First-principles data

Formula	Space group	System	Method	Remark	Defect formation energy with EF halfway between the VBM and CBM [eV]
ScInTe3	Cmc21	In vacancy, in the growth that favours it most	r2SCAN+rVV10 with HSE06 band edges	further charges may be stable	1.45
K1 Nd1 S2	R-3m	missing Nd atom, defect formation energy minimized over growth conditions	r2SCAN+rVV10 with HSE06 band edges	further charges may be stable	2.75